Calculated properties

| compound | space group | case | functional | remark | result | lab value |
|---|---|---|---|---|---|---|
| Ge3MgO9Th | R-3 | neutral vacancy on the O sublattice | r²SCAN | - | net magnetic moment of the vacancy supercell relative to the pristine supercell 0.00 μ_B | - |
| (1 3 1) strontium lutetium oxide surface | Cmcm | - | r²SCAN | - | surface energy γ 1.19 J m⁻² | - |
| (0 1 0) zirconium monogermanide surface | Cmcm | - | RPBE | - | RPBE E_ads(H2O, molecular) -0.39 eV | - |
| B2Cd2F14Pd | P-3 | - | r2SCAN+rVV10 | - | magnetic moment 0.00 Bohr magnetons per atom | - |
| (0 0 1) Co5Ga surface | C2/m | - | r²SCAN | - | surface energy γ 2.17 J m⁻² | - |
| Ba9K4Na14O18 | P-3m1 | - | r2SCAN+rVV10 | - | bulk modulus K 52 GPa | - |
| Mo17S36Tc | Amm2 | - | HSE06+D3 | the magnetic order is undecided | magnetic moment 0.02 Bohr magnetons per atom | - |
| Li4MgPd4Cu | Cmmm | (010) surface, sites: 2 | the study of adsorption in the RPA (on RPBE's orbitals and structures) | - | E(top) − E(best other site) for H in the RPA -0.21 eV; energy of on-top CO relative to the most favourable alternative site in the random-phase approximation 0.12 eV | - |
| In2Pd11Ti7 | P4/mmm | - | r²SCAN | - | volume 15.9 Å³/atom | - |
| Co3In6Ni6Rb2Sn5 | R3m | - | r2SCAN+rVV10 | - | equilibrium crystal shape (ECS) elongation 1; equilibrium crystal shape (ECS) flatness 5.53; Wulff area fraction of the main facet family 75 %; Wulff-shape surface energy Σγ_hkl A_hkl/ΣA_hkl 0.38 J m⁻²; ΔEf (5 nm particle) -0.060 eV per atom; Wadell sphericity of the Wulff polyhedron 0.59 | - |
| sodium trititanate | P2_1/m | - | HSE | - | calculated minimum vertical gap between the valence and conduction bands 4.85 eV | optical gap 3.7 eV (pristine, undoped, UV-vis diffuse reflectance) |
| (3 1 0) RhSn4Th4 surface | P-43m | - | r²SCAN | - | surface energy γ 0.96 J m⁻² | - |
| FeNi2 | Pmma | - | r²SCAN | - | shear elastic modulus 98 GPa; modulus of elasticity in tension 254 GPa | - |
| (1 5 1) Au4Cu2Pd3Sn surface | Cmmm | - | learned potential, on a structure that it relaxed and DFT didn't | - | OH adsorption energy from a machine learning potential (structure relaxed with that potential, not DFT) 0.37 eV | - |
| Be2GeO4 | R-3 | N on O's site | r2SCAN, against HSE06's band edges | - | EC − ED 4.86 eV; acceptor transition level relative to the valence band maximum 3.60 eV; depth of the deepest N level 2.61 eV | - |
| O10SnTi4 | P-1 | - | r²SCAN | - | formation energy from the elements -3.00 eV per atom | - |